Calculated properties

[HISS] tetragonal intermetallic Ba5Ag (110) surface in P4/mmm, 8.8 Å film (remark: doubtful: it includes the strain energy of another functional's geometry): specific surface energy = 0.30 J m⁻²